Crystal; Space group; Functional; V/N [Å³ per atom]
VFe3Al2; P-3m1; r2SCAN; 12